Calculated properties

Q: What does MACE-MPA-0 (machine-learned potential) give for stishovite (SiO2) (P42/mnm)?
A: The E − E(P1) is 166.5 meV/atom.